Simulation summary

Within r2SCAN+U+rVV10, K3Ag2FeCl9 [C2/m] is found to have a minimum Fe–Cl interatomic distance of 2.35 angstrom, a minimum Ag–Cl interatomic distance of 2.52 angstrom and a minimum K–Cl interatomic distance of 3.11 angstrom.
Within r2SCAN+rVV10, Ta2NiTe5 [Cmcm] is found to have a 3d-projected electron count per Ni site in the occupied bands of 8.9, a mean energy of the filled nickel 3d states measured from the Fermi level of -2.12 eV, a 5d-projected electron count per Ta site in the occupied bands of 4.0, a mean energy of the filled tantalum 5d states measured from the Fermi level of -2.89 eV, a 5s-projected electron count per Te site in the occupied bands of 1.8 and a mean energy of the filled tellurium 5s states measured from the Fermi level of -11.57 eV.
Within r2SCAN+rVV10, C₆H₈Cl₂N₄ [C2/c] is found to have a mean Bader basin volume V_Bader of C of 9.9 Å^3, a mean Bader basin volume V_Bader of H of 3.9 Å^3, a mean Bader basin volume V_Bader of N of 12.6 Å^3 and a mean Bader basin volume V_Bader of Cl of 34.9 Å^3.
Within r2SCAN, TiNb₂ [C2/m] is found to have a mean Bader effective charge QB of Ti of 0.81 e and a mean Bader effective charge QB of Nb of -0.41 e.
Within r2SCAN, Hf4MnRu3 [P4/mmm] is found to have an E_form of -0.65 eV per atom.
TlVAsI6 [P312] was studied in r2SCAN+U+rVV10, where its Curie-Weiss temperature θCW equals -9.2 K.
Within r2SCAN+rVV10, C₅H₅AgO₄ [C2/c] is found to have a minimum H–C interatomic distance of 1.09 angstrom, a minimum C–O interatomic distance of 1.21 angstrom and a minimum Ag–O interatomic distance of 2.19 angstrom.
Within r2SCAN, Sr2CaPt4Sn3 [P-4m2] is found to have an ε″ (interband, 3 eV) of 8.7 and an ε″ (interband, 5 eV) of 5.6.
Bi₄V₂O₁₁ [P1] was studied in r2SCAN, where its mean Bader basin volume V_Bader of Bi equals 21.0 Å^3, its mean Bader basin volume V_Bader of V equals 7.7 Å^3 and its mean Bader basin volume V_Bader of O equals 16.9 Å^3.
ordered K₁.₅Na₀.₅US₃ [C2/m] was studied in r2SCAN+rVV10, where its sodium electric field gradient (Vzz) equals 0.38 ×10²¹ V/m², its electric field gradient asymmetry η at the sodium nucleus equals 0.23, its unsigned quadrupole coupling constant (QCC) of Na equals 0.947 MHz and its Na NQR frequency ν_NQR (highest line) equals 0.478 MHz.
Pt₂Cu₃ [C2/m] was studied in r2SCAN, where its minimum Pt–Cu interatomic distance equals 2.58 angstrom.
Within r2SCAN, CrSiSe₂F [P4/mmm] (remark: metallic, and in good metals electrons carry most of the heat) is found to have a bulk/shear modulus ratio of 1.77, a longitudinal sound velocity vL of 5.28 km s⁻¹, a transverse speed of sound of 3.00 km s⁻¹, an average sound speed v_avg of 3.33 km s⁻¹, a θD of 381 K and a minimum phonon thermal conductivity of 0.93 W/(m K).
Ga₇Al₅ [C2/m] was studied in r2SCAN, where its 4s-projected electron count per Ga site in the occupied bands equals 1.2, its mean energy of the filled gallium 4s states measured from the Fermi level equals -5.40 eV, its 4p-projected electron count per Ga site in the occupied bands equals 1.9, its mean energy of the filled gallium 4p states measured from the Fermi level equals -4.56 eV, its 3p-projected electron count per Al site in the occupied bands equals 1.9 and its mean energy of the filled aluminum 3p states measured from the Fermi level equals -4.75 eV.
Within r2SCAN, Ce₂Zn₁₇ [P6₃/mmc] is found to have a Zn–Zn nearest-neighbor distance of 2.54 angstrom and a minimum Ce–Zn interatomic distance of 3.08 angstrom.
Within r2SCAN, YIrAl₄Si₂ [P4/mmm] is found to have a 3p-projected electron count per Si site in the occupied bands of 3.1 and a mean energy of the filled silicon 3p states measured from the Fermi level of -4.19 eV.
NaTlO [Pmmn] was studied in HSE06, where its calculated minimum direct band gap equals 1.91 eV, its calculated energy gap including spin-orbit interaction equals 0.95 eV and its calculated direct band gap with SOC equals 1.85 eV.